DFT results

| Formula | Symmetry | Case | Method | Formation energy [eV per atom] |
|---|---|---|---|---|
| rhombohedral C2TaZr | No. 166 | - | GGA-PBEsol | -0.85 |
| orthorhombic Ca2GeMgO | No. 74 | - | r²SCAN | -1.54 |
| triclinic Ca23O48PbPoW7 | No. 2 | - | r²SCAN | -2.90 |
| triclinic Fe2Se5Sn | No. 2 | non-spin-polarized | r2SCAN+rVV10 | -0.32 |
| orthorhombic Au6MgPd | No. 69 | - | r²SCAN | -0.25 |
| monoclinic Mg5SSe3Te | No. 4 | - | r²SCAN | -1.42 |
| SrTa2O6 | Pnma | - | r²SCAN | -3.30 |
| Rb3Al11O18 | P21/m | - | r2SCAN+rVV10 | -3.12 |
| rhombohedral Pt4Si | No. 166 | - | r²SCAN | -0.35 |
| hexagonal Nb3S4Se | No. 187 | - | r2SCAN+rVV10 | -1.18 |
| monoclinic NiP4Pd | No. 13 | - | r2SCAN+rVV10 | -0.44 |
| hexagonal MnSi5Th3 | No. 191 | - | r²SCAN | -0.67 |